DFT results

formula & space group & functional & volume [Å³ per atom] \\
\hline
Pt2CuGa & P4/mmm & DFT-PBEsol & 14 \\